monoclinic niobium(IV) bromide (space group No. 9) was studied in r2SCAN+D4, where its ΔE_f equals -1.02 eV atom⁻¹.
tetragonal europium rhodium silicide EuRh2Si2 (space group No. 139) was studied in r²SCAN, where its ΔE_f equals -1.07 eV atom⁻¹.
Within r²SCAN, cubic scandium rhodium carbide ScRh3C (space group No. 221) is found to have a ΔE_f of -0.55 eV atom⁻¹.
Within r2SCAN+rVV10, TaI3Br2 (space group P-1) is found to have a ΔE_f of -0.73 eV atom⁻¹.
Within r²SCAN, orthorhombic manganese iron boride Mn3Fe2B2 (space group No. 38) is found to have a ΔE_f of -0.20 eV atom⁻¹.
Within r²SCAN, orthorhombic Sr2Fe3O6Cl (space group No. 42) is found to have a ΔE_f of -2.23 eV atom⁻¹.
orthorhombic RhC4N3 (space group No. 69) was studied in r2SCAN+rVV10, where its ΔE_f equals 0.58 eV atom⁻¹.
Within r2SCAN+rVV10, cubic perovskite CsEuF3 is found to have a ΔE_f of -3.62 eV atom⁻¹.
triclinic EuB2OF6 (space group No. 2) was studied in r2SCAN+rVV10, where its ΔE_f equals -3.36 eV atom⁻¹.
Ba2NbMoO6 (space group Fm-3m) was studied in HSE06, where its ΔE_f equals -2.75 eV atom⁻¹.
cubic strontium hydroxide bromide (space group No. 198) was studied in r2SCAN+rVV10, where its ΔE_f equals -2.23 eV atom⁻¹.
tetragonal thallium lanthanum titanium oxide TlLaTiO4 (space group No. 129) was studied in HSE06, where its ΔE_f equals -2.82 eV atom⁻¹.
hexagonal IrSeI (space group No. 186) was studied in r2SCAN+rVV10, where its ΔE_f equals -0.18 eV atom⁻¹.
rhombohedral lithium zirconium nitride Li7Zr2N5 (space group No. 160) was studied in r²SCAN, where its ΔE_f equals -0.98 eV atom⁻¹.
monoclinic lithium uranium niobium oxide LiUNbO6 (space group No. 14) was studied in r²SCAN, where its ΔE_f equals -3.00 eV atom⁻¹.
Within r²SCAN, tetragonal La2Pt intermetallic (space group No. 140) (NM calculation) is found to have a ΔE_f of -0.81 eV atom⁻¹.